formula & space group & system & functional & remark & result \\
\hline
Ni3In & Pm-3m & +2.4% uniaxial strain along [001] & r2SCAN & - & lowest optical phonon at the zone centre (negative if imaginary) 128.9 cm⁻¹ \\
SrVAsO6 & P312 & - & PBEsol & - & volume 12.6 Å³/atom \\
RbNaZnO2 & C2/m & - & PBEsol & - & volume 15.7 Å³/atom \\
LaCoH6 & R-3m & - & GAM & - & computed band gap 1.56 eV \\
Cs3O4F & I4/mmm & - & PBEsol & - & lowest optical phonon at the zone centre (negative if imaginary) 26.25 cm⁻¹ \\
VTiSiC3 & P3m1 & +2.4% shear strain between [11-20] and [1-100] & vdW-DF3-opt1 & - & density of states within about 0.2 eV of the Fermi level 0.435 states/eV per atom \\
Ca2CdWO6 & R3 & - & HSE06 & - & elastic constant C33 136.8 GPa; elastic constant C44 38.34 GPa; Poisson's ratio (Hill average) 0.324; longitudinal speed of sound in a polycrystal 5.358 km/s; transverse speed of sound in a polycrystal 2.736 km/s; elastic Debye temperature 386.2 K \\
SrCuP & P-6m2 & - & r2SCAN & - & volume 20.8 Å³/atom \\
V4Ta & R-3m & - & r2SCAN & - & volume 14.3 Å³/atom \\
AgCu2I4 & P-42m & - & optPBE-vdW & - & density of states within about 0.2 eV of the Fermi level 0.782 states/eV per atom \\
ordered Al1.5Ga0.5SiO5 & Pnn2 & - & r2SCAN & - & volume 10.9 Å³/atom \\
MgMn6Se5Te2 & R3m & - & r2SCAN & not the ground state & formation energy -0.85 eV/atom \\